Computed values

When the reaction Ru(EtCp)2 → C14H17Ru* + H* (by C-H scission, on the surface's metal atoms; Ru(EtCp)2 = bis(ethylcyclopentadienyl)ruthenium) at a full inhibitor layer of butanethiol (bound by BuSH → C4H9S* + ½ H2; 5.7 per nm²), less one molecule per cell, on Ru(0001), with a quarter layer of O in hcp hollows (2×2) (1.76 nm² cell, gas at 10 Pa) is calculated with transition-state theory on r²SCAN+rVV10 (remark: not checked against measurements; an unconfirmed saddle; assumes that the H is carried off; the reference layer relaxed to a lower form; with estimated vibrations), the log10 of the net rate per site in s⁻¹ at 150 °C, for this reaction in the absence of competing ones is -11.4, the log10 of the net rate per site in s⁻¹ at 250 °C, for this reaction in the absence of competing ones is -9.4 and the log10 of the net rate per site in s⁻¹ at 350 °C, for this reaction in the absence of competing ones is -8.0.
We ran HSE06-D3(BJ)//r²SCAN+rVV10 on the reaction [C8H17O3P]H* + HfCl4 → [C8H17O3P]HfCl3* + HCl at a full inhibitor layer of octylphosphonic acid (bound by OctPO3H2 + NH2* → PC8H18O3* + NH3; 4.3 per nm²) on non-crystalline Si3N4 with 4.3 surface NH2 and 4.3 surface NH per square nanometer (lateral cell area: 1.16 nm²) (remark: not checked against measurements; a chelated product may be lower; its edge-sharing tetrahedra may be unusually reactive; one patch of a glass that a learned potential made; the slab has a lower form) and found that its overall reaction energy, separated reactants to separated products is 0.48 eV.
We ran transition-state theory on rev-vdW-DF2//r²SCAN+rVV10 on the reaction LaCp3 → La(C5H5)2* + C5H5* (LaCp3 = tris(cyclopentadienyl)lanthanum) on amorphous HfO2 film surface with an areal OH density of 6.7/nm² (1.19 nm² slab cell, gas phase at 10 Pa) (remark: this method missed its lab check on sticking probabilities; one patch of a glass that a learned potential made; the product can fall back, so it assumes a further step that takes 1 s; with estimated vibrations) and found that its log10 of the net rate per site in s⁻¹ at 150 °C, for this reaction in the absence of competing ones is -3.4, its log10 of the net rate per site in s⁻¹ at 250 °C, for this reaction in the absence of competing ones is -5.5, its log10 of the net rate per site in s⁻¹ at 350 °C, for this reaction in the absence of competing ones is -7.0 and its log10 of the net rate per site in s⁻¹ at 450 °C, for this reaction in the absence of competing ones is -8.2.
We ran transition-state theory on rev-vdW-DF2//r²SCAN+rVV10 on MoO2Cl2 adsorbed on a full inhibitor layer of (dimethylamino)trimethylsilane (bound by SiMe3(NMe2) → SiC5H14N* + ½ H2; 0.9 per nm²) on clean (010) surface of orthorhombic NiSi (Pnma, b < a and b < c) (lateral cell area: 1.13 nm²) (remark: not checked against measurements; the slab has a lower form; with estimated vibrations) and found that its Ea(molecular desorption, 400 °C) in the Arrhenius rate law is 2.16 eV, its log10[k_des,mol (s⁻¹)] at 250 °C is -2.6, its log10[k_des,mol (s⁻¹)] at 400 °C is 2.0 and its log10[k_des,mol (s⁻¹)] at 550 °C is 5.0.
We ran optB88-vdW//r²SCAN+rVV10 on the reaction Ru(tmm)(CO)3 → C7H5O3Ru* + H* (by C-H scission; Ru(tmm)(CO)3 = tricarbonyl(trimethylenemethane)ruthenium) at a full inhibitor layer of butanal (bound by butanal → C4H7O* + ½ H2; 6.1 per nm²), less one molecule per cell, on clean (0001) surface of cobalt (lateral cell area: 1.47 nm²) (remark: not checked against measurements; the inhibitors move aside, over an unknown barrier; the reference layer relaxed to a lower form) and found that its reaction energy with the products still adsorbed, referenced to the separated reactants is 1.06 eV.
We ran optB88-vdW//r²SCAN+rVV10 on bis(ethylbenzene)molybdenum adsorbed on a full inhibitor layer of aniline (bound by aniline → C6H6N* + ½ H2; 2.7 per nm²) on clean (110) surface of tungsten (lateral cell area: 1.48 nm²) (remark: not checked against measurements; a structure isn't fully relaxed) and found that its molecular ΔE_ads (negative for binding) is -1.17 eV.
When bis(ethylcyclopentadienyl)ruthenium adsorbed on a full inhibitor layer of (dimethylamino)trimethylsilane (bound by SiMe3(NMe2) → SiC5H14N* + ½ H2; 1.9 per nm²) on clean (111) surface of iridium (lateral cell area: 1.59 nm²) is calculated with optB88-vdW//r²SCAN+rVV10 (remark: not checked against measurements), the molecular ΔE_ads (negative for binding) is -1.03 eV.
We ran transition-state theory on optB88-vdW//r²SCAN+rVV10 on the reaction O-H* + Hf(NMe2)4 → O-Hf(NMe2)3* + HNMe2 (Hf(NMe2)4 = tetrakis(dimethylamido)hafnium) at a full inhibitor layer of aniline (bound by aniline → C6H6N* + H*; 1.4 per nm²) on dried a-SiO2 with strained, exposed Si sites and 1.4 free OH/nm² (1.45 nm² slab cell, gas phase at 10 Pa) (remark: not checked against measurements; from a constrained structure, not a true saddle; one patch of a glass that a learned potential made; the slab has a lower form; with estimated vibrations) and found that its log10 of the net rate per site in s⁻¹ at 150 °C, for this reaction in the absence of competing ones is 4.0, its log10 of the net rate per site in s⁻¹ at 250 °C, for this reaction in the absence of competing ones is 4.1 and its log10 of the net rate per site in s⁻¹ at 350 °C, for this reaction in the absence of competing ones is 4.0.
We ran rev-vdW-DF2//r²SCAN+rVV10 on tetrakis(dimethylamido)hafnium adsorbed on a full inhibitor layer of butanoic acid (bound by nPrCOOH → C4H7O2* + ½ H2; 6.1 per nm²) on bare Cu(111) (1.48 nm² cell) (remark: not checked against measurements) and found that its molecular ΔE_ads (negative for binding) is -0.51 eV.
When the reaction O-H* + ZnEt2 → O-ZnEt* + C2H6 (ZnEt2 = diethylzinc) at a full inhibitor layer of aniline (bound by aniline + OH* → C6H6N* + H2O; 4.5 per nm²) on amorphous Al2O3 film surface with an areal OH density of 7.2/nm² (1.11 nm² slab cell, gas phase at 10 Pa) is calculated with transition-state theory on ωB97M-V//r²SCAN+rVV10 (remark: not checked against measurements; one patch of a glass that a learned potential made; the slab has a lower form; with estimated vibrations), the log10 of the net rate per site in s⁻¹ at 150 °C, for this reaction in the absence of competing ones is -17.3, the log10 of the net rate per site in s⁻¹ at 250 °C, for this reaction in the absence of competing ones is -14.2 and the log10 of the net rate per site in s⁻¹ at 350 °C, for this reaction in the absence of competing ones is -12.1.
When the reaction Ru(tmm)(CO)3 → Ru(tmm)(CO)2* + CO (Ru(tmm)(CO)3 = tricarbonyl(trimethylenemethane)ruthenium) at a full inhibitor layer of butanethiol (bound by BuSH + OH* → C4H9S* + H2O; 5.7 per nm²) on wurtzite CoO(0001) with 5.7 bridging OH per nm² (a model of cobalt's native oxide) (1.40 nm² cell) is calculated with rev-vdW-DF2//r²SCAN+rVV10 (remark: not checked against measurements; a structure isn't fully relaxed; from a constrained structure, not a true saddle; this method nearly closes the oxide's gap), the ETS − E(separated reactants) is 7.20 eV, the activation barrier from the adsorbed state is 7.52 eV and the ΔETS = ETS(with inhibitor) − ETS(without inhibitor), best site on each surface is 6.29 eV.
When MoO2Cl2 adsorbed on a full inhibitor layer of 1,3-diisopropylimidazol-2-ylidene (bound by IiPr → C9H15N2* + ½ H2; 1.7 per nm²), less one molecule per cell, on clean (100)-oriented TiN surface (1.78 nm² slab cell, gas phase at 10 Pa) is calculated with transition-state theory on r²SCAN+rVV10 (remark: not checked against measurements; its electronic state is in doubt; with estimated vibrations), the log10 of the equilibrium fractional coverage by the intact molecule at 400 °C, ignoring reactions is 0.0.